Calculated properties

Compound  Space group  Functional  Field gradient Vzz (Pd) [×10²¹ V/m²]  Field gradient's asymmetry (Pd)  Quadrupole coupling size (Pd) [MHz]  Highest NQR line (Pd) [MHz]  Field gradient Vzz (Sb) [×10²¹ V/m²]  Field gradient's asymmetry (Sb)
DyPdSb  P63mc  r²SCAN  -0.97  0.00  15.5  4.66  6.76  0.00